Hf1 N1 (space group P6₃/mmc, #194) by r²SCAN (remark: without LO-TO splitting) → ω_max(Γ) 656 cm⁻¹
Lu1 O7 Sc1 Si2 (space group C2, #5) by PBE → calculated bandgap energy 4.66 eV
Ge1 O6 Si1 Sn1 (space group P2, #3) by SevenNet-l3i5 (machine-learned potential) → lowest zone-center optical phonon frequency (negative if imaginary) -96.93 cm⁻¹
Pd2Ni5 (space group R-3m), spins alternating (11-20) planes by PBEsol → volume 11.7 Å^3/atom
4H-ZnS, under biaxial strain of +3.6% in the (0001) plane, other dimensions fixed by LDA → strain energy 28.41 meV/atom, average in-plane stress (tensile positive) 6.148 GPa
Al1 S2 Si2 V1 (space group P4mm, #99) by PBE → ρ 3.682 g/cm3, average nearest-neighbor distance ⟨dNN⟩ 2.479 Å, lattice parameter along the a axis 3.410 Å, c-axis lattice parameter 7.687 Å, average distance from the Al site to its 9 nearest neighbors 2.698 Å
Ag1 Br4 Cu3 (space group P4̄3m, #215) by r²SCAN → conduction-band effective mass 0.19 mₑ
Cd1 In2 Se2 Te2 (space group C2, #5), -1.5% strain applied along the [100] axis by SevenNet-l3i5 (machine-learned potential) → volume 33.8 Å^3/atom
S3 Se1 V1 W1 (space group P3m1, #156) by SevenNet-0 (machine-learned potential) (remark: doubtful: it includes the strain energy of another functional's geometry) → formation energy -0.80 eV per atom
Al1 As3 Ga2 (space group P3m1, #156) by PBE+D3(BJ) → calculated lowest direct bandgap 0.754 eV
Br1 F1 Na2 (space group Pmmn, #59) by PET-MAD-S 1.6 (machine-learned potential) → volume 19.3 Å^3/atom
ordered Si₀.₅Ge₀.₅O₂ (space group P6₃mc, #186) by PBEsol → formation energy -2.10 eV per atom